Simulation summary

Calculations on a neutral tellurium vacancy defect (site 2 of 3) in Mo4S4SeTe3 (P3m1) (36-atom supercell, referenced to the pure elements) with MACE-MPA-0 (machine-learned potential) (remark: doubtful: it includes the strain energy of another functional's geometry) yield a defect formation enthalpy ΔHf of 1.32 eV.
With MACE-MPA-0 (machine-learned potential), we obtain for a neutral Nb interstitial in BaPbNb2O6 (P4/mmm) (30-atom cell, from the pure elements) a defect formation enthalpy ΔHf of 3.42 eV.
With DFT (LDA), we obtain for the CuLaSrO4 (100) surface (I4mm) (t_film = 7.6 Å) a work function of 4.10 eV.
With DFT-PBE, we obtain for NbWCr2N2 (P4/nmm) an E_form of -0.45 eV atom⁻¹.